HSE06+D3 gives BNH5I in Cmc21 a calculated band gap E<sub>g</sub> of 5.46 eV.
rMS-RPBEl gives BaP<sub>3</sub> in P2<sub>1</sub>/c a calculated band gap E<sub>g</sub> of 1.75 eV.
hybrid DFT (HSE06) predicts that Ag<sub>2</sub>AlGaO<sub>4</sub> in C2/m has a calculated band gap E<sub>g</sub> of 2.49 eV.
mBEEF gives InGa<sub>5</sub>Al<sub>2</sub>As<sub>8</sub> in C2 (at a pressure of 4.5 GPa) a calculated band gap E<sub>g</sub> of 1.37 eV.
AM05 gives Ti<sub>2</sub>Co<sub>3</sub>Cu in R-3m a calculated band gap E<sub>g</sub> of 0.00 eV.
HISS predicts that PdNi<sub>7</sub> in P-6m2 has a calculated band gap E<sub>g</sub> of 0.00 eV.
HISS predicts that Cr<sub>5</sub>B<sub>3</sub> in I4/mcm (+0.75% (001) biaxial strain) has a calculated band gap E<sub>g</sub> of 0.00 eV. When unstrained Cr5B3 (I4/mcm) is measured, the band gap is 0 eV (metallic, no gap).
hybrid DFT (HSE06) predicts that IrCuAl2 in Cmme (at 3 GPa) has a calculated band gap E<sub>g</sub> of 0.00 eV.
hybrid DFT (HSE06) predicts that lanthanum fluoride (LaF<sub>3</sub>) in P6<sub>3</sub>/mmc (under uniaxial strain of -2% in the [0001] direction) has a calculated band gap E<sub>g</sub> of 9.61 eV. In experiments on unstrained LaF3 (P-3c1), the band gap is 10.0 eV (approximate value).
r²SCAN+SOC predicts that LaCuPb in P6<sub>3</sub>mc has a calculated band gap E<sub>g</sub> of 0.00 eV.
PBEsol+DMFT gives B11 TiAu (under uniaxial strain of -1.6% in the [001] direction) a calculated band gap E<sub>g</sub> of 0.00 eV.
MS1 predicts that PbI4 in I-42m has a calculated band gap E<sub>g</sub> of 0.79 eV.
HISS predicts that NbWMn₂ in Fm3̄m has a calculated band gap E<sub>g</sub> of 0.00 eV.
vdW-DF2 gives PdNiSi in P4/nmm (on the lattice of PdNiGe) a calculated band gap E<sub>g</sub> of 0.00 eV.
DFT (r2SCAN) gives Sm<sub>3</sub>S<sub>4</sub> in I-43d (in the La<sub>3</sub>S<sub>4</sub> lattice) a calculated band gap E<sub>g</sub> of 0.00 eV.
hybrid DFT (HSE06) predicts that Ag3AuIn8 in Ibam has a calculated band gap E<sub>g</sub> of 0.00 eV.
HSE06+D3 gives C<sub>2</sub>ZnN<sub>2</sub> in I-42d (at a pressure of 12 GPa) a calculated band gap E<sub>g</sub> of 5.93 eV.
MS-PBEl gives InAlTe<sub>3</sub> in Pm-3m a calculated band gap E<sub>g</sub> of 0.00 eV.
optB88-vdW predicts that C<sub>4</sub>H<sub>10</sub>N<sub>4</sub>Se<sub>2</sub> in P-1 (at a pressure of 4 GPa) has a calculated band gap E<sub>g</sub> of 2.68 eV.
DFT (r2SCAN) gives Sc<sub>2</sub>CoRh<sub>3</sub>Sn<sub>2</sub> in Fmmm (under uniaxial strain of +1.5% in the [100] direction) a calculated band gap E<sub>g</sub> of 0.00 eV.
AM05 gives Co<sub>2</sub>Ir<sub>3</sub>Al<sub>4</sub> in Pmmm (ferromagnetic alignment) a calculated band gap E<sub>g</sub> of 0.00 eV.
DFT (PBEsol) gives YRuIr in Imma (-3.6% (001) biaxial strain) a calculated band gap E<sub>g</sub> of 0.00 eV.
evGW0@r²SCAN gives sulphur dioxide (SO<sub>2</sub>) in Aea2 (under uniaxial strain of -1% in the [010] direction) a calculated band gap E<sub>g</sub> of 7.46 eV.
hybrid DFT (HSE06) predicts that 2H-YCuO<sub>2</sub> in P6<sub>3</sub>/mmc ((0001) biaxial strain, ε<sub>∥</sub> = -4.5%, ε<sub>⊥</sub> = 0) has a calculated band gap E<sub>g</sub> of 3.99 eV. Measurements on unstrained YCuO2 (phase not stated) find an optical gap of 3.5 eV.